Mg(SO₃F)₂·2H₂O (P2₁/c); r²SCAN+rVV10; heat of formation -1.68 eV/atom
intermetallic Pt₈Pb (I4/mmm); DFT-PBE; bulk modulus 211 GPa
strontium titanium rhenium oxide (Sr₂TiReO₆) (I4/m); DFT-r2SCAN; heat of formation -2.90 eV/atom
thulium niobium oxide (TmNbO₄) (C2/c); DFT-PBE (remark: 4f moments left out); magnetic moment per atom 0.00 Bohr magnetons per atom
BrFYb (P4/nmm); r²SCAN+D4; magnetic moment per atom 0.00 Bohr magnetons per atom
potassium cerium copper sulfide (K₂CeCu₂S₄) (C2/m); DFT-r2SCAN; heat of formation -1.38 eV/atom
intermetallic TaOs₃ (P6₃/mmc); DFT-PBE; bulk modulus 333 GPa
cerium ruthenium boride (CeRu₂B₂) (Fddd); DFT-r2SCAN; heat of formation -0.60 eV/atom
CaHN (Pnma); DFT-HSE06; calculated minimum vertical gap between the valence and conduction bands 3.47 eV
HfAuIn (F-43m); DFT-HSE06; calculated minimum vertical gap between the valence and conduction bands 1.18 eV
orthorhombic GaLiS₂, start: HSE06; GW (G₀W₀@HSE06); calculated bandgap energy 5.11 eV; vs observed: band gap 4.15 eV
SrEuPI (C2/m); DFT-r2SCAN; calculated density 4.93 g/cm3; formation energy ΔE_cp relative to the most competing phases 6 meV/atom; E_coh per atom 3.82 eV/atom; N(E_F) 0.16 per eV per atom
cobalt manganese vanadium oxide (CoMnVO₄) (Cm); r²SCAN+U; calculated density 5.03 g/cm3; formation energy ΔE_cp relative to the most competing phases 64 meV/atom; N(E_F) 0.04 per eV per atom
cesium samarium manganese selenide (CsSmMnSe₃) (Cmcm); r²SCAN linear response; spin-wave bandwidth (linear response) 24 meV; θ_CW (linear response) -252 K; spin-wave velocity (linear response) 15.3 km/s
intermetallic Ca₅Ru (I4/m); r²SCAN+rVV10; magnetic moment per atom 0.00 Bohr magnetons per atom
magnesium manganese titanium oxide (MgMn₂Ti₂O₈) (P-1); DFT-PBE; maximum local moment m_max 3.12 μ_B; volume magnetization μ_0M 0.00 T; FM stabilisation energy against the most favourable competing order -21.5 meV per magnetic atom
CsTaSe3 (Pnma); r²SCAN+rVV10; volume per atom 29.6 Å^3/atom
thallium manganese telluride (TlMnTe₂) (R-3m); DFT-r2SCAN; magnetic moment per atom 1.03 Bohr magnetons per atom
chromium molybdenum oxide (CrMoO₄) (I4₁md), element: Cr; PBEsol+U+V (U and V by linear response); largest atomic magnetic moment from PBEsol+U+V 2.50 μ_B
NaAlSnO4 (P-6), compare: mixture; LDA against the same mixture; E(compound) − E(competing-phase mixture) in DFT-LDA 24 meV/atom
B₁₁O₁₀S₇Si₂ (P-3); DFT-r2SCAN; volume per atom 13.8 Å^3/atom
intermetallic LiSrBi (P4/nmm); DFT-r2SCAN; magnetic moment per atom 0.00 Bohr magnetons per atom
thorium rhodium germanide (ThRhGe) (I4₁md); DFT-r2SCAN; magnetic moment per atom 0.00 Bohr magnetons per atom
FK₃Mn₂P₂ (R-3m); DFT-r2SCAN; heat of formation -1.07 eV/atom